Compound  Space group  Case  Method  Calculated E_gap [eV]
TaW3GeSi7  Cm  +4.5% uniaxial strain along [010], other dimensions held  DFT (r2SCAN)  0.00